Calculations on IrN2 (space group P21/c) (-2.25% biaxial strain in the (100) plane, other dimensions held) with r2SCAN yield a mean electron effective mass of 1.63 electron masses.
With DD-r2SCANH, we obtain for rhombohedral BaTl2Se2O8 (space group R-3m, No. 166) a calculated smallest direct gap of 7.074 eV.
Calculations on tetragonal CrNi5 (space group P4/mmm, No. 123) with PBEsol yield a volume of 10.4 Å³ per atom.
With r2SCAN, we obtain for YAu2InAl (space group P4/nmm) a formation energy of -0.64 eV per atom.
With r2SCAN+SOC, we obtain for triclinic NaAuI6 (space group P-1, No. 2) (remark: doubtful) a hole mass (harmonic mean over directions) of 0.554 m_e.
With HSE06, we obtain for tetragonal PdAu4Ag3 (space group I4/mmm, No. 139) (+2.4% biaxial strain parallel to (001), zero out-of-plane strain) a calculated band gap of 0.00 eV.
With PBEsol+D3, we obtain for orthorhombic Mg3Au2Zn (space group Cmmm, No. 65) (-3% uniaxial deformation along [010]) (remark: doubtful: the k-mesh, or the interpolation on it, may be too coarse) a density of states within about 0.2 eV of the Fermi level of 0.266 states/eV per atom.
Calculations on orthorhombic SrYMg4Pt2 (space group Amm2, No. 38) (-2% uniaxial deformation along [100]) with r2SCAN yield a lattice constant a of 8.102 Å, a lattice constant b of 4.258 Å, a lattice constant c of 10.59 Å, a density of 6.033 g/cm³, a mean distance to the nearest neighbour of 2.808 Å and a shortest distance from Y to its first shell of neighbours of 3.051 Å.
With r2SCAN+rVV10, we obtain for orthorhombic Nb2WVS8 (space group Cmmm, No. 65) a calculated band gap of 0.00 eV.
With HSE06, we obtain for trigonal VPt4Si5 (space group P3m1, No. 156) (+1.6% (0001) biaxial strain) a calculated band gap of 0.00 eV.
Calculations on orthorhombic Mo3WTe8 (space group Imm2, No. 44) (+1.5% (010) biaxial strain) with r2SCAN+rVV10 yield a longest distance from Te to its first shell of neighbours of 2.738 Å and a strain normal to the (010) plane of -0.780 %.
Calculations on tellurantimony (Sb2Te3) (sheared by +2.4% between the [11-20] and [1-100] axes) with optPBE-vdW yield an energy relative to the unstrained cell of 1.523 meV/atom and a shear stress of 0.590 GPa.